{"formula": "4H-SiC", "sg": "P63mc", "case": "Se on C's site, 4H polytype, hexagonal (h) C site, charge +2, no free-carrier scattering, 1e20 defects/cm³", "xc": "PBEsol (partly with r2SCAN force constants) + T-matrix and Boltzmann transport", "remark": "the same calculation in r2SCAN missed its lab check on dopants that give free carriers; the defect's scattering is probably a little low", "mean phonon-defect scattering rate from the force-constant change alone (2 THz) [ns⁻¹]": 0.070, "mean phonon-defect scattering rate from the force-constant change alone (3 THz) [ns⁻¹]": 0.37, "mean phonon-defect scattering rate from the force-constant change alone (4 THz) [ns⁻¹]": 1.3, "mean phonon-defect scattering rate from the force-constant change alone (6 THz) [ns⁻¹]": 13, "mean phonon-defect scattering rate from the force-constant change alone (8 THz) [ns⁻¹]": 120, "mean phonon-defect scattering rate from the force-constant change alone (12 THz) [ns⁻¹]": 56}